Task: estimate the DFT (LDA) result for Zr$_{10}$AlSnSb$_{4}$ in I422.
Answer: DOS within ~0.4 eV of E$_{F}$ 0.773 states/eV per atom

Q: What does r2SCAN+rVV10 give for the (11-20) surface of W$_{2}$MoCrN$_{4}$ in P-6m2 (4.2 Å film)?
A: The surface energy per unit area is 2.8 J m-2.

Task: estimate the DFT (r2SCAN) result for Rh-site Au (site 2 of 2) in NbRh in P2/m (1 in 12).
Answer: DOS within ~0.4 eV of E$_{F}$ 0.865 states/eV per atom

Q: What does DFT-PBEsol give for Rh-site Pd (site 2 of 2) in RhSi$_{2}$ in C2/m (1 in 12)?
A: The substitutional energy is 0.6 eV.